First-principles data

CrF6Li [R-3] by r2SCAN+U -> E_form -2.56 eV per atom
AsSeI [C2/m] by r2SCAN meta-GGA -> E_form -0.17 eV per atom